Simulation summary

MgBe₂N₂ in P3̄m1 by LDA → lowest zone-center optical phonon frequency (negative if imaginary) 336.8 1/cm, mean electronic dielectric constant ε∞ 4.548, directionally averaged long-wavelength refractive index 2.133, birefringence (ne − no) 0.070
ZnO in F-43m, +5.4% shear strain between [001] and [110] by LDA → lowest zone-center optical phonon frequency (negative if imaginary) 395.8 1/cm
antiperovskite La₃InN in Pm3̄m, at a pressure of 1 GPa by PBE → lowest zone-center optical phonon frequency (negative if imaginary) 80.62 1/cm
MgCd₃Sn₂O₆ in P3m1 by SevenNet-l3i5 (machine-learned potential) → lowest zone-center optical phonon frequency (negative if imaginary) -26.36 1/cm
MnFe3 in P2/m by MEAM (force field) → lowest zone-center optical phonon frequency (negative if imaginary) 112.6 1/cm
TiSn₂S₃Se₃ in P3m1 by PET-OMat-S+D3(BJ) (machine-learned potential) → lowest zone-center optical phonon frequency (negative if imaginary) 22.31 1/cm
BeZnSeTe in P3m1 by PBEsol → lowest zone-center optical phonon frequency (negative if imaginary) 61.69 1/cm
NbPtS₄ in P2/m by GFN1-xTB (tight binding) (remark: doubtful: it relaxed to a cell whose proportions differ from the given one's by over 8%) → lowest zone-center optical phonon frequency (negative if imaginary) -133.4 1/cm
Sb₂GaP₂As in P3m1 by WC → lowest zone-center optical phonon frequency (negative if imaginary) -27.80 1/cm
Ni3Ag in Cmmm by EAM (force field) → lowest zone-center optical phonon frequency (negative if imaginary) 55.47 1/cm
AlGa₃SbP₃ in R3m by PET-OMAD-S (machine-learned potential) → lowest zone-center optical phonon frequency (negative if imaginary) 76.37 1/cm
MgSnSTe in P4/mmm by PBEsol → lowest zone-center optical phonon frequency (negative if imaginary) -155.3 1/cm